Computed values

- alpha-quartz SiO₂ [P3₂21], arsenic replacing silicon paired with sulfur replacing oxygen (As_Si–S_O), charge 0, spin 1/2, about C1 symmetry, nucleus: S with 1 Si at 2.07 Å and 1 As at 2.34 Å, part of the defect and with the most spin: PBEsol on HSE06 geometries (remark: the isotropic part lacks core polarization) isotropic component of the sulfur-33 hyperfine interaction 19.4 MHz, anisotropic ³³S hyperfine parameter b (A∥ = a + 2b) 45.6 MHz
- baddeleyite-type HfO₂, sulfur replacing oxygen paired with titanium replacing hafnium (S_O–Ti_Hf), charge -1, spin 1/2, on the O site with 3 Hf at a mean 2.08 Å, about C1 symmetry, nucleus: S with 1 Ti at 2.31 Å and 2 Hf at 2.40 to 2.49 Å, part of the defect, 2.31 Å from the atom with the most spin: DD-PBE0 on HSE06 geometries (remark: the isotropic part lacks core polarization) isotropic component of the sulfur-33 hyperfine interaction -7.48 MHz, anisotropic ³³S hyperfine parameter b (A∥ = a + 2b) -0.79 MHz
- diamond (C), aluminum on a lattice site paired with sulfur on a lattice site (Al_C–S_C), charge 0, spin 1/2, about Cs symmetry, nucleus: S with 3 C at 1.71 to 1.72 Å and 1 Al at 2.01 Å, part of the defect and with the most spin: r2SCAN on HSE06 geometries (remark: the isotropic part lacks core polarization) isotropic component of the sulfur-33 hyperfine interaction 249 MHz, anisotropic ³³S hyperfine parameter b (A∥ = a + 2b) 18.7 MHz